Ba2Pd5Sn3 (space group #72), (010) facet; the study of adsorption in HSE06 (starting from r²SCAN's structures); E_ads(H) from HSE06: -0.526 eV; HSE06 adsorption energy of CO: -1.33 eV; ΔE_ads(H) − ΔE_ads(CO) (HSE06): 0.81 eV
Cu2C3Se3 (space group P-1), (111) surface; the study of adsorption in HSE06 (starting from r²SCAN's structures); E_ads(H) from HSE06: 0.459 eV
In3PTe3 (space group #31), (110) facet; the study of adsorption in HSE06 (starting from r²SCAN+rVV10's structures); E_ads(H) from HSE06: 0.34 eV
Zr3O (space group #182), (11-21) facet; the study of adsorption in HSE06 (starting from r²SCAN's structures) (remark: on one of two sides that nearly tie); E_ads(H) from HSE06: -1.35 eV
Ti5Si3C (space group #193), (11-22) facet; the study of adsorption in HSE06 (starting from r²SCAN's structures); E_ads(H) from HSE06: -1.032 eV
MoRu4Al3 (space group #229), (110) facet; the study of adsorption in HSE06 (starting from r²SCAN's structures); E_ads(H) from HSE06: -0.97 eV; HSE06 adsorption energy of CO: -2.207 eV; ΔE_ads(H) − ΔE_ads(CO) (HSE06): 1.24 eV
Hf5BN4 (space group #87), (001) facet; the study of adsorption in HSE06 (starting from r²SCAN's structures); E_ads(H) from HSE06: -0.163 eV
RbCd4As3 (space group #166), (10-14) facet; the study of adsorption in HSE06 (starting from r²SCAN's structures) (remark: at this coverage); E_ads(H) from HSE06: 0.514 eV; ΔE_ads(H) − ΔE_ads(CO) (HSE06): 0.57 eV
Rh5Ga2As (space group #55), (201) facet; the study of adsorption in HSE06 (starting from r²SCAN's structures); E_ads(H) from HSE06: -0.82 eV; HSE06 adsorption energy of CO: -2.031 eV; ΔE_ads(H) − ΔE_ads(CO) (HSE06): 1.21 eV
ThMgAu2 (space group #225), (110) facet; the study of adsorption in HSE06 (starting from r²SCAN's structures); E_ads(H) from HSE06: -0.345 eV; HSE06 adsorption energy of CO: -1.46 eV; ΔE_ads(H) − ΔE_ads(CO) (HSE06): 1.11 eV
Nb2B3 (space group #63), (010) facet; the study of adsorption in HSE06 (starting from r²SCAN's structures); E_ads(H) from HSE06: -0.958 eV
cubic Sb2O3, (111) facet; the study of adsorption in HSE06 (starting from r²SCAN's structures) (remark: at this coverage); E_ads(H) from HSE06: 1.54 eV
MgCd2Se3 (space group #44), (010) facet; the study of adsorption in HSE06 (starting from r²SCAN+rVV10's structures) (remark: at this coverage); E_ads(H) from HSE06: 1.60 eV
NiTeO3 (space group #62), (001) facet; the study of adsorption in HSE06 (starting from r²SCAN's structures); E_ads(H) from HSE06: 0.69 eV
Pr3P2Se (space group #164), (10-12) facet; the study of adsorption in HSE06 (starting from r²SCAN's structures); E_ads(H) from HSE06: 0.53 eV
CsRh2As2 (space group #139), (001) facet; the study of adsorption in HSE06 (starting from r²SCAN's structures); E_ads(H) from HSE06: 0.71 eV; HSE06 adsorption energy of CO: -0.225 eV; ΔE_ads(H) − ΔE_ads(CO) (HSE06): 0.93 eV